Computed values

We ran DFT (r2SCAN) on an O atom (bonded to 2 In, 1 Ga and 1 Zn; 3.39 Å from the defect) at interstitial H (charge -1; as a hydroxyl; nearest metals Zn at 2.4 Å, Ga at 2.4 Å, Ga at 2.5 Å, In at 2.7 Å and Zn at 2.7 Å) in amorphous InGaZnO4 (cooled at 270 K/ps) (remark: such values missed their lab check; a learned potential made the glass; the structure isn't a minimum in HSE06; it may ionize in a larger cell; metals trap two of the electrons, and in HSE06 such forms are almost never as stable as charge +1) and found that its C_Q(¹⁷O) is -2.57 MHz and its quadrupolar asymmetry is 0.66.